DFT results

Q: What does HSE06-D3(BJ) on r2SCAN+rVV10 geometries give for one Si atom on free-standing graphene with a single C vacancy (remark: barely checked against measurements)?
A: The ΔE_trap at the deepest site (relative to a pristine-sheet adatom, negative if trapped) is -8.43 eV.